Computed values

ReNi<sub>2</sub>O<sub>6</sub> (P4<sub>2</sub>/mnm, no. 136) by PBE+U → ΔH<sub>f</sub> -1.52 eV per atom
Ta2FeNiS2 (Pm) by PBE → ΔH<sub>f</sub> -0.36 eV per atom
Ba2Pd4PSi3 (P4mm) by PET-OMat-S (machine-learned potential) → ΔH<sub>f</sub> -0.67 eV per atom
NiPt<sub>2</sub>Fe (Cmmm, no. 65) by PBEsol → ΔH<sub>f</sub> -0.16 eV per atom
ZnHgSeTe (R3m) by LDA → ΔH<sub>f</sub> -0.29 eV per atom
GaIn<sub>4</sub>PAs<sub>4</sub> (I4mm, no. 107) by r2SCAN (remark: doubtful: it includes the strain energy of another functional's geometry) → ΔH<sub>f</sub> -0.10 eV per atom
NbSc<sub>2</sub>BaO<sub>6</sub> (R32, no. 155) by PBE → ΔH<sub>f</sub> -2.84 eV per atom
MoSiC<sub>2</sub> (P6<sub>3</sub>mc, no. 186) by LDA (remark: doubtful: it includes the strain energy of another functional's geometry) → ΔH<sub>f</sub> 0.30 eV per atom
IrRu<sub>3</sub>O<sub>8</sub> (P2/m, no. 10) by PBE → ΔH<sub>f</sub> -1.00 eV per atom
SnNbPb<sub>2</sub>O<sub>6</sub> (P4/mmm, no. 123) by MS2 (remark: doubtful: it includes the strain energy of another functional's geometry) → ΔH<sub>f</sub> -1.76 eV per atom
Ni<sub>2</sub>Pt<sub>3</sub>Fe (Pmmm, no. 47) by MACE-MPA-0 (machine-learned potential) → ΔH<sub>f</sub> -0.15 eV per atom
NdCoAl4 (Pmma) by PBEsol → ΔH<sub>f</sub> -0.53 eV per atom
Mg3GaN (Pm-3m) by PBEsol → ΔH<sub>f</sub> -0.43 eV per atom
InGaPSb (P3m1) by PBE → ΔH<sub>f</sub> -0.14 eV per atom
AlGa<sub>2</sub>PAs<sub>2</sub> (I-4m2, no. 119) by PBE → ΔH<sub>f</sub> -0.41 eV per atom
Cs2PdAgF6 (Fm-3m) by PBE → ΔH<sub>f</sub> -1.90 eV per atom